Computed values

At the PET-MAD-S 1.6+D3(BJ) (machine-learned potential) level, Mg3Zn2CdO6 (Pm) shows a volume of 12 Å³/atom.